We ran RPBE on a Si dangling bond (backed by three Si, a centre of the Pb family) near the interface of SiO2 on Si(001) (0.9 Å into the Si from interface 1, total charge 0, reaction: Si-Cl + H2O → Si-OH + HCl) (remark: one path at one site in one model; not checked against measurements) and found that its forward activation energy is 1.61 eV.